Computed values

Calculations on He migration by the interstitial mechanism in monoclinic HfO2 (P21/c) (path: the lowest for long-range travel within one plane, charge 0) with HSE (remark: not checked against measurements) yield a ΔP_min, lowest principal value of the transition-state elastic dipole tensor less the orientational average of the ground-state one (P > 0 for expansion) of 1.1 eV, a middle principal value of the elastic dipole difference between the transition state and the orientational average of the ground state, positive for expansion of 7.6 eV and a largest eigenvalue of ΔPij = Pij(saddle) − ⟨Pij(ground state)⟩ averaged over orientations (positive for lattice expansion) of 10.4 eV.